Computed values

formula; symmetry; case; functional; remark; E_vac − EF [eV]
SrAuAg₂; R3m; (112̄0) facet, 4.7 Å thick; DFT (r2SCAN); doubtful; 3.89